1. ZnGa8Al2 (Cmmm), Sn substituting for Al, 1 in 6: BEEF-vdW near-Fermi-level density of states (DOS, window half-width ≈ 0.4 eV) 0.378 states/eV per atom
2. NdIrInAl4 (P4/mmm): DFT (r2SCAN) near-Fermi-level density of states (DOS, window half-width ≈ 0.4 eV) 0.482 states/eV per atom, spin polarisation near the Fermi level 44.55 %, highest spin moment of any atom 2.775 μB
3. Ba3Li2ZnCd3Ga6 (C2): r2SCAN+D4 near-Fermi-level density of states (DOS, window half-width ≈ 0.4 eV) 0.504 states/eV per atom
4. Ni2B (Pnma), neutral B_i center, simulation box of 24 atoms: r2SCAN+rVV10 near-Fermi-level density of states (DOS, window half-width ≈ 0.4 eV) 0.455 states/eV per atom
5. Ti5Ge3 (P-31m): r2SCAN+D3(BJ) near-Fermi-level density of states (DOS, window half-width ≈ 0.4 eV) 0.676 states/eV per atom
6. Y2Ni8InSnAl4 (C2/m): hybrid DFT (HSE06) near-Fermi-level density of states (DOS, window half-width ≈ 0.4 eV) 0.473 states/eV per atom, alloy formation enthalpy from the R-3m parent compounds YNi4SnAl2 and YNi4InAl2 0.541 meV per atom
7. Ba2CuO4 (I4/mmm), Au_Cu center, site fraction 1/5: vdW-DF3-opt2 near-Fermi-level density of states (DOS, window half-width ≈ 0.4 eV) 0.559 states/eV per atom
8. La2NiIn10 (I4/mmm), neutral In_La center, simulation box of 26 atoms: HSE12 (remark: doubtful) near-Fermi-level density of states (DOS, window half-width ≈ 0.4 eV) 0.244 states/eV per atom
9. HfTiSb (P4/nmm): DFT (r2SCAN) near-Fermi-level density of states (DOS, window half-width ≈ 0.4 eV) 0.591 states/eV per atom
10. HfPtNiZn (I-4m2), Zr_Hf center, site fraction 1/8: DFT-PBEsol near-Fermi-level density of states (DOS, window half-width ≈ 0.4 eV) 0.500 states/eV per atom
11. W2Mo (Cmmm): rev-vdW-DF2 near-Fermi-level density of states (DOS, window half-width ≈ 0.4 eV) 0.529 states/eV per atom
12. TiNbGe (I4/mmm): hybrid DFT (HSE06) near-Fermi-level density of states (DOS, window half-width ≈ 0.4 eV) 0.450 states/eV per atom
13. Ta2CrC3 (P-3m1), Cu_Cr center, site fraction 1/8: DFT (r2SCAN) near-Fermi-level density of states (DOS, window half-width ≈ 0.4 eV) 0.284 states/eV per atom, spin polarisation near the Fermi level 7.67 %, total spin moment per cell 15.45 μB, highest spin moment of any atom 2.309 μB
14. HfTa2Nb5N8 (P1), neutral V_N center (site 7 of 8), simulation box of 32 atoms: r2SCAN+SOC near-Fermi-level density of states (DOS, window half-width ≈ 0.4 eV) 0.361 states/eV per atom
15. orthorhombic La2CoO4, neutral V_Co center, simulation box of 28 atoms: DFT (r2SCAN) near-Fermi-level density of states (DOS, window half-width ≈ 0.4 eV) 0.040 states/eV per atom, spin polarisation near the Fermi level -74.24 %, total spin moment per cell 7 μB, highest spin moment of any atom 2.504 μB
16. La6As3Bi2Sb (C2/m): DFT-PBEsol near-Fermi-level density of states (DOS, window half-width ≈ 0.4 eV) 0.192 states/eV per atom, alloy formation enthalpy from the P4/mmm parent compounds La2AsBi and La2AsSb -0.110 meV per atom
17. Y6As5Bi (C2/m): hybrid DFT (HSE06) near-Fermi-level density of states (DOS, window half-width ≈ 0.4 eV) 0.080 states/eV per atom
18. RhCuSe4 (P2/m): DFT-PBEsol near-Fermi-level density of states (DOS, window half-width ≈ 0.4 eV) 0.303 states/eV per atom
19. Ti2PdSi2 (P4/mbm), neutral Ti vacancy, 30-atom cell: DFT (r2SCAN) near-Fermi-level density of states (DOS, window half-width ≈ 0.4 eV) 0.565 states/eV per atom
20. Pt3Al (Pm-3m): optB88-vdW near-Fermi-level density of states (DOS, window half-width ≈ 0.4 eV) 0.628 states/eV per atom
21. Ba2Au3Si (Pmm2), Ga substituting for Au (next to 2 Si), 1 in 12: hybrid DFT (HSE06) near-Fermi-level density of states (DOS, window half-width ≈ 0.4 eV) 0.429 states/eV per atom
22. ZrNiGe (P4/nmm): DFT (r2SCAN) near-Fermi-level density of states (DOS, window half-width ≈ 0.4 eV) 0.560 states/eV per atom
23. Ag3CuCo2Sn2 (R-3m), Pt_Cu center, site fraction 1/4: HSEsol near-Fermi-level density of states (DOS, window half-width ≈ 0.4 eV) 0.237 states/eV per atom, spin polarisation near the Fermi level -15.52 %, highest spin moment of any atom 1.991 μB
24. Ti2Zr2MoC5 (R3m), neutral C vacancy (site 5 of 5), 40-atom cell: BEEF-vdW (remark: doubtful: the average over energy may be far from the value at the Fermi level itself, and can even change the other way) near-Fermi-level density of states (DOS, window half-width ≈ 0.4 eV) 0.262 states/eV per atom